O at the fcc Rh Σ5 (210)[001] symmetric tilt GB, 1 solute atom per 0.81 nm² | RPBE (remark: the same calculation in r2SCAN missed its lab check) | segregation energy at the most stable site, relative to an interstitial site in bulk Rh (negative = favorable segregation) -1.38 eV